First-principles data

Formula	Space group	Case	Theory	Remark	Result
ordered Si<sub>0.5</sub>Ge<sub>0.125</sub>Sn<sub>0.375</sub>	Cm	under uniaxial strain of -3% in the [100] direction, other dimensions fixed	PBEsol+SOC	-	mean density of states in a window of roughly ±0.2 eV centred on E<sub>F</sub> 0.052 states/eV per atom
Cu<sub>2</sub>AuNi	R3m	-	AM05	-	mean density of states in a window of roughly ±0.2 eV centred on E<sub>F</sub> 0.601 states/eV per atom; Fermi-surface average of v<sub>F</sub> 4.914 10⁵ m/s; spin polarisation near the Fermi level -28.99 %; maximum spin magnetic moment on a single atom 0.313 μB
Al<sub>3</sub>PtBa	I4mm	at the lattice parameters of BaPtSi<sub>3</sub>	optPBE-vdW	-	mean density of states in a window of roughly ±0.2 eV centred on E<sub>F</sub> 0.580 states/eV per atom
Ni<sub>3</sub>CoLa<sub>4</sub>Ca<sub>2</sub>	Cm	(001) biaxial strain, ε = +2%	r2SCAN	-	mean density of states in a window of roughly ±0.2 eV centred on E<sub>F</sub> 0.830 states/eV per atom; strain energy E<sub>s</sub> 4.816 meV per atom; mean biaxial stress (tension positive) 1.358 GPa
RhHgF<sub>6</sub>	R-3	-	vdW-DF-C09	-	mean density of states in a window of roughly ±0.2 eV centred on E<sub>F</sub> 0.777 states/eV per atom; spin polarisation near the Fermi level -92.11 %; maximum spin magnetic moment on a single atom 0.625 μB
Ti4MoWC4	Pm	+1.5% biaxial strain in the (001) plane, other dimensions held	mBEEF	-	mean density of states in a window of roughly ±0.2 eV centred on E<sub>F</sub> 0.313 states/eV per atom
NbPt2	Immm	+1.6% biaxial strain in the (001) plane	r2SCAN	-	mean density of states in a window of roughly ±0.2 eV centred on E<sub>F</sub> 0.571 states/eV per atom; Fermi-surface average of v<sub>F</sub> 6.060 10⁵ m/s; strain energy E<sub>s</sub> 11.93 meV per atom; mean biaxial stress (tension positive) 7.247 GPa
Rh<sub>4</sub>Fe<sub>3</sub>Ge	P4/mmm	under 8 GPa	HSE06	-	mean density of states in a window of roughly ±0.2 eV centred on E<sub>F</sub> 0.275 states/eV per atom; spin polarisation near the Fermi level -32.43 %; maximum spin magnetic moment on a single atom 3.646 μB
CrMoTi<sub>2</sub>	Fm-3m	-	LDA	not the ground state	mean density of states in a window of roughly ±0.2 eV centred on E<sub>F</sub> 1.644 states/eV per atom; Fermi-surface average of v<sub>F</sub> 3.026 10⁵ m/s; spin polarisation near the Fermi level -36.75 %; maximum spin magnetic moment on a single atom 1.784 μB
AuPdSrSi<sub>2</sub>	I-4m2	-	PBEsol	-	mean density of states in a window of roughly ±0.2 eV centred on E<sub>F</sub> 0.448 states/eV per atom; G<sub>VRH</sub> 47.19 GPa; modulus of elasticity (Hill average) 123.0 GPa; second-order elastic constant C<sub>11</sub> 170.1 GPa; second-order elastic constant C<sub>12</sub> 52.06 GPa; second-order elastic constant C<sub>13</sub> 80.92 GPa
ZnSi	R-3m	on the lattice of ZnAl	HSE06	-	mean density of states in a window of roughly ±0.2 eV centred on E<sub>F</sub> 0.315 states/eV per atom
CuRuW<sub>2</sub>	Cmmm	-	r2SCAN	-	mean density of states in a window of roughly ±0.2 eV centred on E<sub>F</sub> 0.548 states/eV per atom; Drude plasma energy ħω_p averaged over directions 5.896 eV; ρ<sub>0λ</sub> averaged over transport directions 9.237 10⁻¹⁶ Ω m²
AgCoTe<sub>4</sub>	P2/m	under 1 GPa	r2SCAN+SOC	-	mean density of states in a window of roughly ±0.2 eV centred on E<sub>F</sub> 0.438 states/eV per atom
Pt<sub>3</sub>CaP	I4mm	-	r2SCAN+SOC	-	mean density of states in a window of roughly ±0.2 eV centred on E<sub>F</sub> 0.559 states/eV per atom
Re<sub>3</sub>TaTi<sub>2</sub>	P3m1	-	LDA	-	mean density of states in a window of roughly ±0.2 eV centred on E<sub>F</sub> 0.648 states/eV per atom
HfRuGa5	P4/mmm	-	LDA	-	mean density of states in a window of roughly ±0.2 eV centred on E<sub>F</sub> 0.376 states/eV per atom
CdCu<sub>2</sub>GeSeTe<sub>3</sub>	Cm	(001) biaxial strain, ε = +0.75%	PBEsol	-	mean density of states in a window of roughly ±0.2 eV centred on E<sub>F</sub> 0.055 states/eV per atom; strain energy E<sub>s</sub> 0.568 meV per atom; mean biaxial stress (tension positive) 0.453 GPa
S	P4<sub>2</sub>/mnm	-	r2SCAN+D3(BJ)	-	mean density of states in a window of roughly ±0.2 eV centred on E<sub>F</sub> 0.510 states/eV per atom; Fermi-surface average of v<sub>F</sub> 5.450 10⁵ m/s
CaAg2In	Fm-3m	-	LDA	-	mean density of states in a window of roughly ±0.2 eV centred on E<sub>F</sub> 0.426 states/eV per atom; Fermi-surface average of v<sub>F</sub> 7.947 10⁵ m/s
Au<sub>3</sub>Y<sub>2</sub>Si	R-3m	-	HSE06	-	mean density of states in a window of roughly ±0.2 eV centred on E<sub>F</sub> 0.446 states/eV per atom
Sn<sub>2</sub>Co<sub>2</sub>Si	P-3m1	-	r2SCAN	-	mean density of states in a window of roughly ±0.2 eV centred on E<sub>F</sub> 0.601 states/eV per atom; Drude plasma energy ħω_p averaged over directions 4.931 eV; bare in-plane plasma frequency ω<sub>p</sub>,ab 5.417 eV; ρ<sub>0λ</sub> averaged over transport directions 11.54 10⁻¹⁶ Ω m²; basal-plane ρλ 9.810 10⁻¹⁶ Ω m²
CuZnSi	F-43m	at the lattice parameters of AuCuSi	r2SCAN	-	mean density of states in a window of roughly ±0.2 eV centred on E<sub>F</sub> 0.308 states/eV per atom; Fermi-surface average of v<sub>F</sub> 10.53 10⁵ m/s; Drude plasma energy ħω_p averaged over directions 7.731 eV; ρ<sub>0λ</sub> averaged over transport directions 9.076 10⁻¹⁶ Ω m²
SnHgSe	Cmme	(001) biaxial strain, ε = +2%	r2SCAN+rVV10	-	mean density of states in a window of roughly ±0.2 eV centred on E<sub>F</sub> 0.112 states/eV per atom; mean biaxial stress (tension positive) 2.048 GPa
ZrMg<sub>3</sub>	P4/mmm	-	SCAN+rVV10	-	mean density of states in a window of roughly ±0.2 eV centred on E<sub>F</sub> 0.582 states/eV per atom; Fermi-surface average of v<sub>F</sub> 5.148 10⁵ m/s